Computed values

According to r2SCAN, Ga3RuZr2(10-10) (P6_3/mmc) (9.0 Å thick film) has a workfunction of 3.7 eV.

According to r2SCAN, a substitutional Ca impurity at the Cr site (Ca_Cr) (12-fold site) in Cr23C6 (Fm-3m) (1 out of 23) (remark: doubtful) has an energy of substitution of 2.5 eV.

According to r2SCAN, VMoTiO6(100) (P4_2nm) (4.7 Å thick film) has a surface energy of 1.1 J m-2.

At the HSEsol level, a neutral Ir-on-Y antisite in Y2IrNi (P4/mmm) (32-atom cell) shows an electronic DOS in a window of about ±0.4 eV centered on the Fermi energy of 0.476 states/eV per atom.